First-principles data

NaLiV2Se3S in C2/m by GGA-PBEsol -> VRH shear modulus G 48.72 GPa, Young's modulus E in the Hill approximation 119.2 GPa, highest phonon frequency at q = 0 for the cell used in the calculation 416.9 cm-1, ΔE_mix vs. P-3m1 NaLiV2S4 and P-3m1 NaLiV2Se4 7.589 meV/atom, Voigt-Reuss-Hill Poisson ratio ν_VRH 0.224, aggregate compressional wave velocity VP 5.255 km s⁻¹
SrAu2AgZn2 in P-3m1, (11-20) surface, 4.5 Å film by LDA (remark: doubtful) -> vacuum work function 3.69 eV
TiRuRhZn in P4mm by GGA-PBEsol -> Debye temperature (elastic) 422.9 K
PbMn2Br6 in C2/m, sheet, 1 layer by r2SCAN+D3(BJ) -> ionization potential (IP) 6.66 eV
Ti4MoC5 in R-3m by BEEF-vdW -> near-Fermi-level density of states (DOS, window half-width ≈ 0.4 eV) 0.279 states/eV per atom
Sr2Pt4Ga3As in C222, neutral gallium monovacancy (5-fold site), 30-atom cell, from the pure elements by SevenNet-0 (machine-learned potential) (remark: doubtful: it relaxed to a cell whose proportions differ from the given one's by over 8%) -> E_f 2.00 eV
TiCoCu2 in Fmmm by GGA-PBEsol -> Debye temperature (elastic) 434.8 K
Zn2Si3O8 in C2/m, sulfur atom occupying an oxygen lattice site (site 1 of 4), 1 in 24 by HISS -> theoretical largest gap near EF 5.734 eV, theoretical E_LUMO − E_HOMO 5.734 eV
CaIrO4 in P21/c, osmium atom occupying an iridium lattice site, 1 in 4 by HSEsol (remark: doubtful: the cells may be in different spin or electronic states, so their differences needn't come from the stated change) -> net magnetic moment of the simulation cell (spin only) 5 Bohr magnetons, maximum atom-resolved spin moment 1.160 Bohr magnetons
Ta2Ni2GeSi in Pmc21 by GGA-PBEsol -> minimum optical phonon frequency ω_min at the Γ point (imaginary modes negative) 77.70 cm-1
tetragonal BaO2 in I4/mmm, Si substituting for O, 1 in 16 by r²SCAN -> net magnetic moment of the simulation cell (spin only) 2 Bohr magnetons
(100)-oriented TlGaSe2 surface in I4/mcm, 15.9 Å film by GGA-PBEsol -> EA 5.01 eV
Ta2AlC MAX phase in P63/mmc, neutral Al vacancy, 32-atom cell by GGA-PBEsol -> near-Fermi-level density of states (DOS, window half-width ≈ 0.4 eV) 0.393 states/eV per atom
MgCdZn2O4 in Cmmm, fluorine atom occupying an oxygen lattice site (next to 2 Cd, 2 Mg and 2 Zn), 1 in 16 by r²SCAN -> substitutional energy 0.09 eV
RuBiAs in P21/c by r²SCAN -> near-Fermi-level density of states (DOS, window half-width ≈ 0.4 eV) 0.620 states/eV per atom
PdGeTe in P213, neutral antisite palladium on the tellurium sublattice, 24-atom cell by r2SCAN+rVV10 -> near-Fermi-level density of states (DOS, window half-width ≈ 0.4 eV) 0.369 states/eV per atom
Hf3Ti3Mo2N8 in P2/m by r²SCAN -> average volume per atom 10.5 Å³/atom
ScNbGe, (001) film, about 7 Å thick (on the ordered crystal's own axes), with Sb for the outermost Sc by BLYP -> vacuum work function 3.53 eV
Ni5Sn7 in I4mm, bismuth atom occupying a tin lattice site (site 3 of 3), 1 in 21 by GGA-PBEsol -> substitutional energy 0.85 eV
(001)-oriented Ti3SiC surface in Pnma, 11.8 Å film by r²SCAN -> theoretical energy band gap 0.00 eV
Y2Pt4CuGe3 in P-4m2, neutral Pt vacancy (site 2 of 3), 30-atom cell, from the pure elements by LDA (remark: doubtful: it includes the strain energy of another functional's geometry) -> E_f 1.25 eV
LiAlMo2O8 in P-1, tantalum atom occupying a molybdenum lattice site (site 1 of 2), 1 in 8 by r²SCAN -> net magnetic moment of the simulation cell (spin only) 1 Bohr magnetons, maximum atom-resolved spin moment 0.722 Bohr magnetons
RhNi3Al4 in P4/mmm, (110) surface, 6.1 Å film by GGA-PBEsol -> near-Fermi-level density of states (DOS, window half-width ≈ 0.2 eV) 0.543 states/eV per atom
(11-20)-oriented CoNiCu6 surface in R3m, 5.0 Å film by r²SCAN -> near-Fermi-level density of states (DOS, window half-width ≈ 0.2 eV) 0.491 states/eV per atom, spin polarization near the Fermi level -28.69 %, maximum atom-resolved spin moment 2.102 Bohr magnetons
ordered Ga0.5Al0.5Cl2 in P21/c by HSE -> theoretical largest gap near EF 5.253 eV, theoretical E_LUMO − E_HOMO 5.253 eV
Mn2CuAs2O8 in P-1 by HSE -> hole effective mass (harmonic mean over directions) 2.395 m₀, maximum atom-resolved spin moment 4.349 Bohr magnetons
Ag2Zn3Ga2 in C2/m by r2SCAN+SOC -> theoretical energy band gap 0.00 eV
ordered Ta0.25Nb0.75Mo in Pmmm by r²SCAN -> cell length a 3.216 Å, unit-cell parameter b 4.554 Å, cell length c 9.105 Å
V4AgGaC2 in P-6m2 by GGA-PBEsol -> formation energy per atom -0.45 eV per atom
MnFe2CoNi2 in P4/mmm by MEAM (force field) -> minimum optical phonon frequency ω_min at the Γ point (imaginary modes negative) 81.13 cm-1
Sr2FeReO6 in I4/m, potassium atom occupying a strontium lattice site, 1 in 6 by GGA-PBEsol -> near-Fermi-level density of states (DOS, window half-width ≈ 0.4 eV) 0.288 states/eV per atom, spin polarization near the Fermi level -61.50 %, net magnetic moment of the simulation cell (spin only) 10 Bohr magnetons, maximum atom-resolved spin moment 3.549 Bohr magnetons
Rh2CoAl4 in P4/mmm, neutral antisite cobalt on the rhodium sublattice (site 2 of 2), 28-atom cell by LDA -> near-Fermi-level density of states (DOS, window half-width ≈ 0.4 eV) 0.487 states/eV per atom